Calculated properties

Ag3AlGa2O6 in C2/m, #12, keeping the Na3AlGa2O6 lattice | HSE06 | computed band-gap energy 1.8 eV
ScZn2GaAl in Imm2, #44 | rMS-RPBEl | DOS near EF (about ±0.2 eV) 0.231 states/eV per atom